Formula; Space group; Case; Functional; Strain-induced change in total energy [meV per atom]; Uniaxial tensile stress (negative in compression) [GPa]
ferrous chromite; Fd-3m; +2% [110] uniaxial strain; PET-OMat-S (machine-learned potential); 2.503; 3.061